Computed values

We ran harmonic transition-state theory on RPBE//rev-vdW-DF2 on the elementary step Mo(PF3)6* → Mo(PF3)5* + PF3* on the Si-terminated tetragonal MoSi2(112) slab bearing 3.6 CH3 species per nm² (1.65 nm² cell) (remark: the barrier may be too high, as the path starts above the reactants' lowest state; only an estimate, as no saddle converged; may be too fast, as any rise to the separated fragments isn't counted; the reactant is unbound in this method, so this means little) and found that its log10 of the forward rate constant in s⁻¹ (200 °C) is -7.8, its log10 of the forward rate constant in s⁻¹ (300 °C) is -4.0 and its log10 of the forward rate constant in s⁻¹ (400 °C) is -1.4.
When the reaction Al(CH3)2Cl* → Al(CH3)Cl* + CH3* on Al/Cu-terminated η2-CuAl(001) (axes b < c < a) is calculated with harmonic transition-state theory on r2SCAN+rVV10//rev-vdW-DF2 (remark: the same calculation in rev-vdW-DF2 missed its lab check on barriers), the log10 of the forward rate constant in s⁻¹ (200 °C) is 6.0, the log10 of the forward rate constant in s⁻¹ (300 °C) is 7.2, the log10 of the forward rate constant in s⁻¹ (400 °C) is 8.0, the log10 of the backward rate constant in s⁻¹ (300 °C, per site at unit coverages) is 7.1 and the log10 of the reaction probability per collision from the gas (300 °C) is 0.0.